Simulation summary

4H-carborundum, point defect Zr_C, 4H structure, zirconium relaxes away from the quasi-cubic carbon site, net charge +2, 1 × 10^20 defects/cm^3, ignoring scattering by free carriers, mean over all directions; PBEsol (partly with r²SCAN force constants) + T-matrix and Boltzmann transport (remark: the same calculation in r2SCAN missed its lab check on dopants that give free carriers; the defect's scattering is probably a little low; from a small supercell, whose images affect the defect strongly); LTC at 300 K with the defect modelled solely by changes in interatomic force constants 159 W m-1 K-1